Simulation summary

With r2SCAN+rVV10, we obtain for GaN(10-10), with one OH on each top Ga and one H on each top N, after replacing 4.1 OH per nm² by Br (0.99 nm² cell) (remark: from a provisional projection) a mean ICOHP of the intact back bonds to N before the modification (surface Ga bonded to 1 Br of the added atoms) of -5.52 eV and a mean ICOHP of the intact back bonds to N after the modification (surface Ga bonded to 1 Br of the added atoms) of -5.47 eV. With r2SCAN+rVV10, we obtain for O-adsorbed ZrN(100) (θ = 19.1 O/nm², initially adsorbate-free surface) (cell area 0.84 nm²) (remark: a rebuilt layer, which a real surface needn't reach; from a provisional projection; the slab may be too thin) a mean ICOHP of the intact back bonds to N before the modification (lifted surface Zr bonded to 5 O of the added atoms) of -3.58 eV and a mean ICOHP of the intact back bonds to N after the modification (lifted surface Zr bonded to 5 O of the added atoms) of -4.48 eV.